Q: What does r²SCAN give for a Zn atom (bonded to 4 O; 2.46 Å from the defect) at an O vacancy holding one H (charge -1; as H on metal; the missing O was bonded to 2 In and 1 Zn; nearest metals In at 1.6 Å, In at 1.8 Å, Zn at 2.2 Å, Zn at 2.6 Å and In at 3.4 Å) in underdense amorphous InGaZnO$_{4}$ of density 5.24 g/cm³ (remark: such values missed their lab check; a learned potential made the glass; metals trap two of the electrons, and in HSE06 such forms are almost never as stable as charge +1)?
A: The ⁶⁷Zn quadrupolar coupling constant C_Q is 20.2 MHz and the electric field gradient asymmetry parameter is 0.74.